BEEF-vdW run on Zr2SSe2Te (space group Pm) finished: DOS near E_F (about ±0.2 eV) = 0.099 states/eV per atom
DFT (PBEsol) run on BeCd₂ZnSe₄ (space group R3m, No. 160) finished: volume per atom = 23.7 Å³ per atom